DFT results

According to DFT-PBEsol, the VMoF6(10-10) surface in R-3, rhombohedral (film thickness 4.5 Å) (remark: doubtful: the gap is so narrow that the bands may be crossed or inverted) has a computed band gap Eg of 0.12 eV. At the DFT-PBEsol level, a Ni_Si^0 center in Ni2Si in Pmmn, orthorhombic (calculated in a cell of 36 atoms) shows a density of states N(E) averaged over approximately EF ± 0.4 eV of 0.666 states/eV per atom. At the DFT-HSE06 level, CaZnCdTeO6 in R3, rhombohedral shows a directionally averaged hole effective mass (harmonic mean) of 3.003 m0 and a ΔH_mix relative to CaZn2TeO6 (R3) and CaCd2TeO6 (R3) of 32.84 meV/atom. According to r2SCAN+SOC, an Ag_Mg center in MgNiIn5 in P4/mmm, tetragonal (1-in-4 replacement) has a density of states N(E) averaged over approximately EF ± 0.4 eV of 0.411 states/eV per atom. At the HSE12s+SOC level, a thin (001)-oriented layer of Lu2ZrO5 (thickness ≈ 11 Å, indices referred to the ordered cell, La substituted for the outermost Lu) shows a computed Eg (direct) of 3.275 eV. At the evGW@r2SCAN level, Hf7Ti5N16 in Pm, monoclinic shows a computed band gap Eg of 1.67 eV. According to PBEsol+DMFT, Ca4MnHgO6 in C2/m has a largest lasting magnetic moment of any d shell in the paramagnetic regime of 4.840 Bohr magnetons and a largest unscreened (instantaneous) d-shell local moment of 4.856 Bohr magnetons. At the DFT-HSE06 level, the GaNbO4(010) surface in Pnc2, orthorhombic (film thickness 4.7 Å) shows a CBM depth below vacuum of 4.63 eV. According to PET-OMAD-S (machine-learned potential), a Ga_Pt center in 1T-PtSe2 in P-3m1, trigonal (1-in-9 replacement) (remark: doubtful: it includes the strain energy of another functional's geometry) has a substitution energy E_sub of 0.11 eV. At the r2SCAN+rVV10 level, O substituting for Cl (site 1 of 2) in Cs4AuHCl2 in P2/m (1 in 8) (remark: doubtful: it includes the strain energy of another functional's geometry) shows a substitution energy E_sub of 3.11 eV. At the SCAN level, a V_Pb^0 center (site 2 of 3) in Pb5SnTe6 in P2/m, monoclinic (24-atom supercell, elemental reference states) (remark: doubtful: it includes the strain energy of another functional's geometry) shows a defect formation enthalpy ΔHf of 1.86 eV. At the rVV10 level, LaHCl2 in R3m shows a compression modulus of 30 GPa.